Computed values

* interstitial O near the Si(001)/Si4O5N2 interface, 5.0 Å into the amorphous Si4O5N2 from interface 2, bonded to 1 N + 1 Si at charge 0, bonded to 2 Si at charge -2: TASK (remark: one site in one model; not converged with the cell's size; its depth differs with its charge; the same calculation in HSE06 missed its lab check) defect effective U parameter centered on charge state -1 0.00 eV
* diamond cubic Si in Fd-3m, interstitial H, charge -1, no free-carrier scattering, 1e20 defects/cm³: r2SCAN + T-matrix and Boltzmann transport (remark: this method missed its lab check on dopants that give free carriers) mode-averaged phonon-defect scattering rate at 1 THz with only the interatomic force constants (IFCs) perturbed 0.020 ns⁻¹, mode-averaged phonon-defect scattering rate at 1.5 THz with only the interatomic force constants (IFCs) perturbed 0.11 ns⁻¹, mode-averaged phonon-defect scattering rate at 2 THz with only the interatomic force constants (IFCs) perturbed 0.41 ns⁻¹, mode-averaged phonon-defect scattering rate at 3 THz with only the interatomic force constants (IFCs) perturbed 8.3 ns⁻¹, mode-averaged phonon-defect scattering rate at 4 THz with only the interatomic force constants (IFCs) perturbed 85 ns⁻¹, mode-averaged phonon-defect scattering rate at 6 THz with only the interatomic force constants (IFCs) perturbed 45 ns⁻¹
* a-InGaZnO4 (low density, 5.53 g/cc), In atom (neighbours O at 2.09, 2.15, 2.16, 2.21, 2.24 and 2.42 Å; nearest metal Ga at 3.06 Å; 4.04 Å from the defect) at an O vacancy holding one H (charge 0; as H on metal; the missing O was bonded to 1 In and 2 Zn; nearest metals Zn at 1.3 Å, Zn at 2.1 Å, In at 2.1 Å, Ga at 3.1 Å and Zn at 3.7 Å): DFT (r2SCAN) (remark: a learned potential made the glass; it may ionize in a larger cell; this form is never the stable one in HSE06) s-orbital spin population in the atom's PAW sphere 0.006 electrons, α minus β p-electron population in the atom's PAW sphere 0.001 electrons, d-projected spin population within the atomic PAW sphere 0.000 electrons
* alpha-quartz silica in P3_221, As_i defect, in the lowest form on its migration path: DFT-PBEsol (remark: a rival form or path lies close; depends on the cell's size; not checked against measurements) defect relaxation volume in charge state -1 at E_F = E_VBM 40.0 Å3, relaxation volume of the defect with charge -1, electron chemical potential at the CBM 27.5 Å3
* a free-standing (201) film of 3 cation layers cut from antipolar orthorhombic (Pbca) HfO2, indexed on a 10.0 × 5.2 × 5.0 Å cell, bare: r2SCAN+rVV10 (remark: this method missed its lab check; the film left that phase as it relaxed, and what it became depends on the search) interlayer relaxation between cation layers 1 and 2 relative to the bulk (numbered from the surface, averaged over both faces) -8.2 %
* atomic N on Ru(10-15): optB88-vdW//rev-vdW-DF2 (remark: the same calculation in rev-vdW-DF2 missed its lab check) formation energy (reference species: NH3(g), H2(g)) -0.32 eV
* trigonal Ni2Al3 in P-3m1, (10-10) facet, outer planes as cut: AlNi/Al/AlNi/AlNi at depths of 0.0/1.2/2.3/3.5 Å, axes: 4.0 × 4.0 × 4.9 Å: optB88-vdW//rev-vdW-DF2 (remark: not checked against measurements) work function φ 4.8 eV
* ZrO2 (polar orthorhombic, No. 29) doped with Gd and Nb on 6.25% and 6.25% of the cation sites respectively, stress-free, one quasi-random Zr28Gd2Nb2O64 cell, uniform polarization reversal with the polar and spacer layers swapping roles: DFT (r2SCAN) (remark: the same calculation in r2SCAN+rVV10 missed its lab check; real films switch at far lower fields) intrinsic coercive field from max. dE/dP along the path, forward switching 7.0 MV/cm, intrinsic switching field from the maximum slope of the energy path, backward 8.6 MV/cm
* surface reaction cyclo[CH(SiCl3)CHCHCHCH](ads) → cyclo[CH(SiCl2)CHCHCHCH](ads) + Cl(ads) on IrSi(011) (Si termination, b < a < c setting): harmonic transition-state theory on optB88-vdW//rev-vdW-DF2 (remark: the same calculation in rev-vdW-DF2 missed its lab check on barriers; the barrier may be too low, as DFT didn't follow the whole path) base-10 logarithm of the forward reaction rate constant in s⁻¹ at 200 °C -2.6, base-10 logarithm of the forward reaction rate constant in s⁻¹ at 300 °C 0.1, base-10 logarithm of the forward reaction rate constant in s⁻¹ at 400 °C 2.0, common logarithm of the rate constant of the back reaction in s⁻¹ per site, at 300 °C and unit coverages -13.8, log10 of the reaction probability per incident gas molecule at 300 °C -4.7
* bare W(110) surface, reaction HfCp(NMe2)3 → C11H22HfN3* + H* (by C-H scission; HfCp(NMe2)3 = (cyclopentadienyl)tris(dimethylamido)hafnium) at a full inhibitor layer of ethanethiol (bound by EtSH → C2H5S* + ½ H2; 6.1 per nm²), 1.48 nm² cell, gas at 10 Pa: transition-state theory on r2SCAN+rVV10 (remark: not checked against measurements; an unconfirmed saddle; with estimated vibrations) Arrhenius activation energy of the reaction from the adsorbed state at 250 °C 2.53 eV, log10 of the prefactor of the reaction from the adsorbed state in s⁻¹ at 250 °C 8.2, log k (base 10, k in s⁻¹) for the surface reaction from the adsorbed state at 250 °C -16.2, log10 of the fraction of impinging molecules that react at 250 °C -31.5
* OH(a) → H(a) + O(a) on the (111) face of iridium precovered with oxygen at 9.7 atoms/nm², 1.03 nm² cell: harmonic transition-state theory on optB88-vdW//rev-vdW-DF2 (remark: the same calculation in rev-vdW-DF2 missed its lab check on clean surfaces' barriers; the layer rearranges into a higher form than its reference, and a lower one may exist; the barrier may be too high, as the path starts above the reactants' lowest state; the search may have missed a lower arrangement of the layer) base-10 logarithm of the forward reaction rate constant in s⁻¹ at 200 °C -5.1, base-10 logarithm of the forward reaction rate constant in s⁻¹ at 300 °C -2.1, base-10 logarithm of the forward reaction rate constant in s⁻¹ at 400 °C 0.0, common logarithm of the rate constant of the back reaction in s⁻¹ per site, at 300 °C and unit coverages 6.4
* decomposition of surface-bound NH3 to surface-bound NH2 and H on Mo(110) with 6.2 coadsorbed Br atoms per nm², 1.12 nm² cell: RPBE//rev-vdW-DF2 (remark: not checked against measurements) ΔE of reaction with adsorbates at infinite separation -0.43 eV
* α-Al2O3 in R-3c, interstitial N, charge +3, atom: Al with 6 O at 1.82 to 2.17 Å and 1 N at 2.19 Å, 2.2 Å from the defect: r2SCAN ΔSCF (remark: such values missed their lab check, which had only other elements; metastable, as the same atoms form a lower defect) ΔBE(Al 2p) vs. defect-free bulk 1.55 eV, initial-state term of ΔE_B(Al 2p) (defective minus perfect crystal) 1.57 eV, core-hole screening component of the aluminum 2p XPS chemical shift vs. the defect-free crystal -0.02 eV
* H/Ge(100)-(2×1) at 1 ML coverage (one H on each dimerized Ge), gain peak (mostly the antisymmetric deformation of CH3 bonded to C) in the infrared difference spectrum (after less before, reacting groups only, field normal to the surface, 20 cm-1 line width) of the step Ge-H* + Hf(NEtMe)4 → Ge-Hf(NEtMe)3* + HNEtMe, 1.3 nm² cell: r2SCAN+rVV10 (remark: the product may have lower forms) harmonic vibrational frequency 1475 1/cm
* the first transition state in the aqueous cleavage of the Ge-Si bond of GeH(SiH3)F-SiH3 (a cluster model of SiGe) by OH⁻, 3 further explicit waters, etchant at 1 mol/L, associative path; at this point: Ge-O forms and 2 H transfers: B3LYP-D4/C-PCM length of the Ge–Si bond to the leaving group 2.394 Å, absolute value of the imaginary frequency 803 1/cm, r(Ge–O, forming) 2.512 Å, forming bond–leaving group bond angle 88 deg